DFT results

Compound, Space group, Case, Theory, Thermoelectric power (TEP) at 600 K with doping of 1e+18 per cubic centimetre [μV/K], Thermoelectric power (TEP) at 600 K with doping of 1e+19 per cubic centimetre [μV/K], Thermoelectric power (TEP) at 600 K with doping of 1e+20 per cubic centimetre [μV/K], Thermoelectric power (TEP) at 600 K with doping of 1e+21 per cubic centimetre [μV/K]
InSbSe2, #166, holes, HSE06 + spin-orbit coupling, 22, 33, 107, 69